## Al2 As1 In2 N3 [Cm]
HSE06 results
ΔH_f: -0.36 eV per atom

## L21 MnPd2In, at p = 5 GPa
PBEsol+DMFT results
maximum dynamically screened moment of a d shell in the paramagnetic state: 3.973 μ_B
largest instantaneous d-shell magnetic moment: 4.055 μ_B